- the reaction BOC(CH3)(CHC(CH3)(O))* → acac* + B* on Rh(111), acac: acetylacetonate: rev-vdW-DF2 (remark: a much lower path may exist) boron-oxygen distance in the activated complex (bond being broken) 2.04 Å, modulus of the imaginary harmonic frequency of the transition structure on a rigid slab 75 cm⁻¹, net QTAIM charge on the adsorbate in the transition state -0.30 e, E$_{ZPE}$(TS) − E$_{ZPE}$(IS) -0.05 eV
- amorphous SiO$_{2}$ with 4.1 OH per 100 Å² of surface, reaction O-H* + Hf(NEtMe)4 → O-Hf(NEtMe)3* + HNEtMe (Hf(NEtMe)4 = tetrakis(ethylmethylamido)hafnium) at a full inhibitor layer of (dimethylamino)trimethylsilane (bound by SiMe3(NMe2) + H* → SiC3H9* + C2H7N; 2.8 per nm²), less one molecule per cell,, 1.45 nm² cell, gas at 10 Pa: transition-state theory on ωB97M-V//r2SCAN+rVV10 (remark: not checked against measurements; from a constrained structure, not a true saddle; one patch of a glass that a learned potential made; the slab has a lower form; with estimated vibrations) activation energy of the reaction from the adsorbed state, from the local Arrhenius slope at 250 °C 0.32 eV, decadic logarithm of the rate coefficient in s⁻¹ for reaction out of the adsorbed state at 250 °C 5.6, lg(k$_{rev}$/s⁻¹), T = 250 °C -2.6, log10 of the probability of reaction per gas-surface collision at 250 °C -6.9
- single oxygen vacancy co-decorated with H and F near the amorphous HfO$_{2}$/amorphous In$_{2}$O$_{3}$ heterointerface, 0.6 Å into the amorphous In2O3 from interface 1: HISS (remark: one site in one model; shallow levels aren't counted; its depth differs with its charge) stable charge q between the valence and conduction band edges of a-In$_{2}$O$_{3}$ 2 e
- solid Ir(C5Me5)(allyl)(C2F5) (C2F5 has SMILES F[C-](F)C(F)(F)F), molecular crystal, space group P-1, 4 formula units per primitive cell: r2SCAN+rVV10//rev-vdW-DF2 (remark: the same calculation in rev-vdW-DF2 missed its lab check on differences between like compounds) sublimation energy excluding zero-point and thermal contributions 131.2 kJ mol⁻¹, ΔH$_{subl}$ at 298 K (est., static energy less 2RT) 126.3 kJ mol⁻¹
- clean W(110), tetrakis(dimethylamido)hafnium adsorbed on a full inhibitor layer of 1,2,4-triazole (bound by triazole → C2H3N3*; 2.7 per nm²), 1.48 nm² cell, gas at 10 Pa: transition-state theory on rev-vdW-DF2//r2SCAN+rVV10 (remark: not checked against measurements; with estimated vibrations) log₁₀ of the equilibrium fractional surface coverage of the undissociated molecule at 250 °C, reactions excluded -7.8
- clean Ru(0001), surface Ru atom (bonded to H and 9 Ru, and to C of the adsorbate; 0.1 Å above the adsorbate-free surface's top heavy atom; one of 4 alike) beside reacted HfCp2Me2 (split into C11H13Hf (on Ru) and CH3 (on Ru)), coverage 0.99 per nm²: r2SCAN ΔSCF on r2SCAN+rVV10 geometries (remark: its lab check passed, but had no case like this; other products may be lower) Ru 3d5/2 BE (vs. E$_{F}$, one-point calibration to experiment) 279.71 eV, ΔBE(Ru 3d5/2) vs. the substrate peak -0.28 eV, Ru 3d5/2 initial-state shift vs. the substrate line -0.24 eV, Ru 3d5/2 core-level shift from the substrate line (final-state part only) -0.04 eV
- wet-etch step in which aqueous HF$_{2}$⁻ breaks the Si-O bond of the SiO$_{2}$ cluster model SiF$_{3}$-OSiH$_{3}$, 3 further explicit waters, etchant at 1 mol/L, associative path: PBE0-D3(BJ)/SMD//B3LYP-D4 (remark: this method missed its lab check) free energy of the product complex with respect to the isolated reactants at 25 °C -31.3 kJ mol⁻¹
- InGaZnO$_{4}$ (amorphous), O atom (neighbours Ga at 1.85 Å (which has 4 O), Zn at 2.05 Å (5 O), Zn at 2.12 Å (5 O), In at 2.19 Å (5 O); 3.77 Å from the defect) at interstitial H (charge -1; as H on metal; nearest metals Zn at 1.6 Å, In at 1.9 Å, Zn at 2.6 Å, Ga at 3.0 Å and In at 3.3 Å): r2SCAN (remark: such values missed their lab check; a learned potential made the glass; usually not the lowest form at this charge) C_Q(¹⁷O) -1.50 MHz, η (EFG) 0.82
- otherwise hydrogen-covered silicon (001)-(2×1) surface with SB steps in the rebonded configuration, reaction SiH3* + H* → SiH2* + H2(g) (elimination from an adsorbed fragment; the group's H leaves with the other site's H) at two neighbouring rebonded atoms at a step's foot (Si-SiH3 and Si-H), 4.73 nm² cell: transition-state theory on HSE06-D3(BJ)//r2SCAN+rVV10 (remark: not checked against measurements) log10 of the rate constant in s⁻¹ at 400 °C -9.4, log10 of the rate constant in s⁻¹ at 600 °C -4.4, log10 of the rate constant in s⁻¹ at 800 °C -1.2, log10 of the rate constant in s⁻¹ at 1000 °C 1.0
- the reaction CNC(CH3)(O)NC* → CH3C(O)NC* + CN* on Ni(111): r2SCAN+rVV10//rev-vdW-DF2 (remark: the same calculation in rev-vdW-DF2 missed its lab check) reaction barrier measured from the adsorbed reactant 0.02 eV
- Cl_O in amorphous In-Ga-Zn-O (In:Ga:Zn = 3:1:1), at an O site originally bonded to In at 2.06 Å, In at 2.06 Å, In at 2.17 Å, Fermi level at the conduction band minimum, against ½Cl2 and ½O2: HISS (remark: a learned potential made the glass; not checked against measurements; one site in one model) E$_{f}$ (q = +1) 1.06 eV
- silicon-doped ZrO$_{2}$, antipolar orthorhombic phase (Pbca), dopant concentration 6.25% of cation sites, clamped to the polar phase's (111) plane at -2% biaxial strain, in its own lowest orientation, one quasi-random Zr30Si2O64 cell: HSE06 on r2SCAN+rVV10 geometries (remark: not checked against measurements; the polar phase is strongly distorted) ΔE vs. polar Pca21 film 13.7 meV per formula unit
- gas-phase oxidative addition Ir(acac)(cod) + NH3 → IrH(acac)(NH2)(cod), acac: acetylacetonate, cod: 1,5-cyclooctadiene: ωB97X-D3(BJ) first reactant's Hirshfeld charge on iridium 0.20 e, length of the reacting N–H bond in the second reactant 1.01 Å, Mayer bond index for the N-H bond that reacts in the second reactant 1.00, Hirshfeld partial charge on the N atom of the second reactant -0.33 e
- gaseous BiH2(OiPr): PBE0-D3(BJ) permanent dipole moment 1.41 D, E(HOMO) -7.36 eV, calculated HOMO-LUMO energy gap 6.20 eV, E$_{ZPE}$ 289.0 kJ mol⁻¹, absolute entropy at 298 K (standard state) 380 J/(mol K), harmonic wavenumber of the strongest infrared band 1783 cm⁻¹
- 4H-SiC in P63mc, interstitial Fe, net spin 3 μB at charge +1 and 2 μB at charge 0, in a metastable form at charge 0: HISS (remark: such values missed their lab check) emission FWHM at 0 K for electron capture in charge state +1 0.36 eV, emission FWHM at 0 K for hole capture in charge state 0 0.42 eV
- isolated Ru atom on a suspended pristine InSe monolayer, where it lands: r2SCAN+rVV10 Bader charge on the Ru atom 0.39 e, shortest Ru–Se distance d$_{min}$ 2.61 Å
- wurtzite GaN in P6$_{3}$mc, no. 186, F–vacancy complex ($\mathrm{F_{i}}$–$\mathrm{v_{Ga}}$), charge +1, spin 3/2, about C3v symmetry, nucleus: N with 3 Ga at 1.92 to 1.93 Å, with the most spin, mean of 3 alike: HSE06 (remark: a state with opposed spins is lower; the ground state is unsure) principal component of A(¹⁴N) with the smallest absolute value -1.51 MHz, ¹⁴N A-tensor eigenvalue of intermediate magnitude -1.54 MHz, largest-magnitude principal value of the ¹⁴N hyperfine tensor 38.6 MHz, part of the ¹⁴N hyperfine constant a$_{iso}$ due to core-electron spin polarization -13.6 MHz
- AlSb in F-43m, slip by 1/6[11-2] on (111), in the glide set, under 3% compressive strain along the plane's normal, counting the work against that constant stress: r2SCAN Burgers vector magnitude of the slip 2.522 Å
- free pair of neutral rubidium and tantalum atoms, lowest electronic state found, relative to the separate atoms: scalar-relativistic LDA (remark: not checked against measurements; lacks spin-orbit coupling, which matters here) interatomic potential energy U(r) at r = 1.1 Å 141.5 eV, interatomic potential energy U(r) at r = 1.2 Å 92.78 eV, interatomic potential energy U(r) at r = 1.3 Å 61.72 eV, interatomic potential energy U(r) at r = 1.4 Å 40.75 eV, interatomic potential energy U(r) at r = 1.5 Å 26.87 eV, interatomic potential energy U(r) at r = 1.6 Å 17.61 eV
- (0001) face of wurtzite-structure ZnO after hydroxylation, carrying 5.6 OH bridges per nm², C atom (in C2H3O2; bonded to 2 O and C) of reacted acetic acid (split into C2H3O2 (on Zn) and H (on O)), coverage 0.92 per nm²: PBEsol ΔSCF on r2SCAN+rVV10 geometries (remark: the slab has an unscreened polarization field; the slab's own field lowers the top's lines by roughly 0.2 eV against the substrate's; other products may be lower; less sure, as electrons probably drifted into a level that the hole pulls down) carbon 1s ionisation energy referred to the adsorbate-free surface's vacuum level after calibration against a single measured line 291.76 eV
- HfZrO4 in Pc, W on Hf's site next to interstitial O, polar orthorhombic phase, Hf and Zr in alternate (001) planes, charge 0, on the O site with 2 Hf at 2.04 to 2.13 Å and 1 Zr at 2.17 Å: r2SCAN average Bader charge of 2 O atoms 3.0 Å from the defect center -1.33 e, net Bader charge of one oxygen atom located 3.1 Å from the centre of the defect -1.30 e, net Bader charge of one oxygen atom located 3.2 Å from the centre of the defect -1.24 e, average Bader charge of 2 Zr atoms 3.3 Å from the defect center 2.67 e, net Bader charge of one oxygen atom located 3.4 Å from the centre of the defect -1.29 e, net Bader charge of one oxygen atom located 3.6 Å from the centre of the defect -1.33 e
- Zr-doped anatase TiO$_{2}$ (1 Zr replacing Ti per 8 f.u.), (101) film at +2% biaxial strain, space group P1: r2SCAN+rVV10 (remark: not checked against measurements) strain energy with respect to the stress-free structure 24.3 meV per formula unit, average in-plane stress (tensile positive) 5.3 GPa
- substitutional Ir atom in the top layer of Mo(110): rev-vdW-DF2 (remark: this method missed its lab check on pure metals) Ir_Mo defect formation energy with chemical potentials from solid Ir and solid Mo -0.51 eV, energy of segregation from the corresponding site 4.4 Å deep to this site (negative if favorable) -0.84 eV
- a free-standing (111) film of 5 cation layers cut from non-polar orthorhombic (Pbcn) HfO2, indexed on a 4.9 × 5.7 × 5.2 Å cell, at -3% biaxial strain, bare: r2SCAN+rVV10 (remark: not checked against measurements; the film left that phase as it relaxed, and what it became depends on the search) avg. bond length (cation layer no. 1 from the surface, top/bottom avg.) 2.093 Å, avg. bond length (cation layer no. 2 from the surface, top/bottom avg.) 2.110 Å, avg. bond length (cation layer no. 3 from the surface, top/bottom avg.) 2.109 Å